compound & system & theory & remark & result \\
\hline
Ce(C$_2$H$_3$O$_2$)$_2$(H$_2$O)$_6$+ = Ce(C$_2$H$_3$O$_2$)$_2$(OH)(H$_2$O)$_3$ + 2 H$_2$O + H+ (aqueous) & ligand, in any protonation state: acetate & ωB97M-V/SMD//B3LYP-D4 with no outer waters and a literature proton hydration energy & this method missed its lab check; the method's mean absolute error on like measurements is 4.1 log units & pKa at 25 °C 9.3; standard Gibbs energy of reaction at 25 °C 53.1 kJ/mol \\
aqueous equilibrium [Ce(C2HO4)(H2O)8]³⁺ ⇌ [Ce(C2O4)(H2O)6]²⁺ + 2 H2O + H⁺ & ligand, in any protonation state: oxalate & PBE0-D3(BJ)/SMD//B3LYP-D4 with 12 explicit outer waters & the same calculation in ωB97M-V/SMD missed its lab check; the method's mean absolute error on like measurements is 2.2 log units & pKa at 25 °C -10.9 \\
the aqueous equilibrium [Sn(C2HO4)(H2O)3]⁺ ⇌ [Sn(C2O4)(H2O)2] + H2O + H⁺ & ligand, in any protonation state: oxalate & PBE0-D3(BJ)/SMD//B3LYP-D4 with 12 explicit outer waters & the same calculation in ωB97M-V/SMD missed its lab check; the method's mean absolute error on like measurements is 2.2 log units & pKa at 25 °C -3.2 \\
the aqueous equilibrium [CeF2(H2O)7]²⁺ ⇌ [CeF2(OH)(H2O)5]⁺ + H2O + H⁺ & - & ωB97M-V/C-PCM//B3LYP-D4 with no outer waters and a literature proton hydration energy & the same calculation in ωB97M-V/SMD missed its lab check & pKa at 25 °C -7.5 \\
aqueous deprotonation reaction [Au(C$_3$H$_4$N$_2$)(H$_2$O)]⁺ → [Au(C$_3$H$_4$N$_2$)(OH)] + H⁺ & ligand, in any protonation state: pyrazole & DLPNO-CCSD(T)/CBS//B3LYP-D4 plus ωB97M-V/SMD solvation with no outer waters and a literature proton hydration energy & the same calculation in ωB97M-V/SMD missed its lab check; the method's mean absolute error on like measurements is 4.4 log units & pKa at 25 °C 3.2 \\
ionization equilibrium [Ca(C$_4$H$_4$O$_6$)(H$_2$O)$_5$] + H$_2$O ⇌ H⁺ + [Ca(C$_4$H$_4$O$_6$)(OH)(H$_2$O)$_5$]⁻ in water & ligand, in any protonation state: L-tartrate & PBE0-D3(BJ)/SMD//B3LYP-D4 with 12 explicit outer waters & the same calculation in ωB97M-V/SMD missed its lab check; the method's mean absolute error on like measurements is 2.2 log units & pKa at 25 °C 11.3 \\
the aqueous equilibrium [Sn(C2O4)(OH)2(H2O)2] ⇌ [Sn(C2O4)(OH)3(H2O)]⁻ + H⁺ & ligand, in any protonation state: oxalate & r2SCAN-D4/SMD//B3LYP-D4 with 12 explicit outer waters & the same calculation in ωB97M-V/SMD missed its lab check; the method's mean absolute error on like measurements is 2.6 log units & pKa at 25 °C -0.2 \\
aqueous deprotonation reaction [Sr(C$_5$H$_7$O$_2$)(H$_2$O)$_6$]⁺ → [Sr(C$_5$H$_7$O$_2$)(OH)(H$_2$O)$_5$] + H⁺ & ligand, in any protonation state: acetylacetonate & PBE0-D3(BJ)/SMD//B3LYP-D4 with 12 explicit outer waters & the same calculation in ωB97M-V/SMD missed its lab check; the method's mean absolute error on like measurements is 2.2 log units & pKa at 25 °C 13.0 \\
aqueous ionization of [Cd(C$_6$H$_5$O$_2$)(H$_2$O)$_4$]⁺ to [Cd(C$_6$H$_4$O$_2$)(H$_2$O)$_3$] and H⁺ accompanied by H$_2$O loss & ligand, in any protonation state: catecholate & PBE0-D3(BJ)/SMD//B3LYP-D4 with 12 explicit outer waters & the same calculation in ωB97M-V/SMD missed its lab check; the method's mean absolute error on like measurements is 2.2 log units & pKa at 25 °C 4.2 \\
aqueous ionization of [Ce(C$_2$H$_4$NO$_2$)$_2$(H$_2$O)$_5$]⁺ to [Ce(C$_2$H$_4$NO$_2$)$_2$(OH)(H$_2$O)$_3$] and H⁺ accompanied by H$_2$O loss & ligand, in any protonation state: glycinate & r2SCAN-D4/SMD//B3LYP-D4 with no outer waters and a literature proton hydration energy & the same calculation in ωB97M-V/SMD missed its lab check; the method's mean absolute error on like measurements is 4.0 log units; Ce's f orbital was held fixed, which can move it by several kJ/mol & pKa at 25 °C 10.8 \\
ionization equilibrium [Cu(C$_{10}$H$_{13}$N$_2$O$_8$)]⁻ ⇌ H⁺ + [Cu(C$_{10}$H$_{12}$N$_2$O$_8$)]²⁻ in water & ligand, in any protonation state: ethylenediaminetetraacetate & PBE0-D3(BJ)/SMD//B3LYP-D4 with no outer waters and a literature proton hydration energy & the same calculation in ωB97M-V/SMD missed its lab check; the method's mean absolute error on like measurements is 4.1 log units & pKa at 25 °C 5.2 \\
deprotonation of aqueous [Ru(C$_2$H$_8$N$_2$)$_2$(H$_2$O)$_2$]³⁺ to give [Ru(C$_2$H$_8$N$_2$)$_2$(OH)(H$_2$O)]²⁺ and H⁺ & ligand, in any protonation state: ethylenediamine & ωB97M-V/C-PCM//B3LYP-D4 with no outer waters and a literature proton hydration energy & the same calculation in ωB97M-V/SMD missed its lab check & pKa at 25 °C -6.3 \\
aqueous deprotonation reaction [Ru(HSO$_4$)(H$_2$O)$_5$]⁺ → [Ru(SO$_4$)(H$_2$O)$_5$] + H⁺ & ligand, in any protonation state: sulfate & ωB97M-V/SMD//B3LYP-D4 with 12 explicit outer waters plus a DLPNO-CCSD(T) correction found without them & the same calculation in ωB97M-V/SMD missed its lab check; the method's mean absolute error on like measurements is 1.9 log units & pKa at 25 °C 0.0 \\